First-principles data

Q: What does HSE06 give for RbLiCuAs (P2<sub>1</sub>/m, no. 11) ((001)-plane biaxial strain: +3%, cell clamped out of plane)?
A: The computed band gap is 1.30 eV.

Q: What does GLLB-SC give for ordered Cd<sub>0.8</sub>Zn<sub>0.2</sub>Se (I-4, no. 82) ((001) in-plane biaxial strain of -1.2%)?
A: The computed band gap is 1.47 eV.

Q: What does HISS give for Ni<sub>3</sub>CuIn<sub>2</sub> (P3m1, no. 156)?
A: The computed band gap is 0.00 eV.

Task: estimate the BLYP result for Ga<sub>2</sub>Al<sub>4</sub>AsSb<sub>5</sub> (P3m1, no. 156).
Answer: computed band gap 0.20 eV

Q: What does HSE06 give for Al<sub>6</sub>AsN<sub>5</sub> (P31m, no. 157)?
A: The computed band gap is 3.98 eV.

Task: estimate the rev-vdW-DF2 result for Ca<sub>3</sub>Fe<sub>2</sub>O<sub>5</sub>Br<sub>2</sub> (I4/mmm, no. 139) ((001)-plane biaxial strain: -4.5%, cell clamped out of plane).
Answer: computed band gap 0.00 eV

Q: What does PBEsol+DMFT give for hexagonal Laves phase Mn<sub>2</sub>Co<sub>3</sub>Ge ((11-20) in-plane biaxial strain of -0.5%)?
A: The computed band gap is 0.00 eV.

Task: estimate the LDA result for Ag<sub>2</sub>HfSO<sub>6</sub> (Fm-3m, no. 225) (at 5 GPa).
Answer: computed band gap 1.93 eV

Q: What does LDA give for W<sub>3</sub>VSe<sub>3</sub>Te<sub>5</sub> (P3m1, no. 156)?
A: The computed band gap is 0.00 eV.

Q: What does HLE17 give for NbCdI<sub>4</sub> (C2/m, no. 12)?
A: The computed band gap is 0.00 eV.

Task: estimate the r²SCAN-L result for MgLaAgSn2 (I-4m2).
Answer: computed band gap 0.00 eV

Q: What does LDA give for WTa<sub>5</sub>Al<sub>2</sub> (P-4m2, no. 115)?
A: The computed band gap is 0.00 eV.

Q: What does HSE06+D3(BJ) give for C<sub>5</sub>H<sub>5</sub>NO<sub>3</sub>S (P2<sub>1</sub>/c, no. 14) (at 2 GPa)?
A: The computed band gap is 4.28 eV.

Task: estimate the HSE06 result for Gd<sub>2</sub>Co<sub>2</sub>B<sub>3</sub>C (P1, no. 1) (at 6 GPa).
Answer: computed band gap 0.00 eV

Task: estimate the WC result for Sr3WO6 (C2/m).
Answer: computed band gap 2.93 eV

Q: What does RS-DDH give for CsAgCdTe2 (I-4m2)?
A: The computed band gap is 1.82 eV.